Simulation summary

Pt incorporated on the C sublattice in 3C-silicon carbide (F-43m) (defect charge +1, spin moment 1 μ_B, 1×10²⁰ defects per cm³, phonon-electron scattering not included) was studied in HSE06 (partly with r2SCAN force constants) + T-matrix and Boltzmann transport (remark: the same calculation in r2SCAN missed its lab check on dopants that give free carriers; the defect's scattering is probably a little low; leaves out scattering by the defect's spin or reorientation; from a small supercell, whose images affect the defect strongly), where its mean phonon-defect scattering rate from the force-constant change alone (2 THz) equals 0.14 ns⁻¹, its mean phonon-defect scattering rate from the force-constant change alone (3 THz) equals 0.84 ns⁻¹, its mean phonon-defect scattering rate from the force-constant change alone (4 THz) equals 4.0 ns⁻¹, its mean phonon-defect scattering rate from the force-constant change alone (6 THz) equals 110 ns⁻¹, its mean phonon-defect scattering rate from the force-constant change alone (8 THz) equals 140 ns⁻¹ and its mean phonon-defect scattering rate from the force-constant change alone (12 THz) equals 97 ns⁻¹.